Simulation summary

According to optB88-vdW//rev-vdW-DF2, the reaction CH3CH(CH3)OH* → CH3C(CH3)OH* + H* on Ir(111) precovered with 1.9 (EtCp) per nm² (1.61 nm² cell) (remark: the same calculation in rev-vdW-DF2 missed its lab check on clean surfaces' barriers) has an Ea from the adsorbed reactant of 0.88 eV.
At the RPBE//rev-vdW-DF2 level, the reaction Rh(C2H4)2(acac)* → Rh(C2H4)2* + acac* on Rh(211) precovered with 4.5 Si per nm² (1.78 nm² cell, acac: acetylacetonate) shows an Ea from the adsorbed reactant of 0.16 eV and an ETS relative to the gas-phase reactant of 0.25 eV.
At the RPBE//rev-vdW-DF2 level, the reaction Ru(C2H5)Cp(CO)2* → Ru(C2H5)(CO)2* + (Cp)* on Ru(0001) precovered with 5.0 O per nm² (1.59 nm² cell) (remark: the barrier may be too high, as the path starts above the reactants' lowest state; DFT didn't follow the whole path; the reactant is unbound in this method, so this means little) shows an Ea from the adsorbed reactant of 1.16 eV.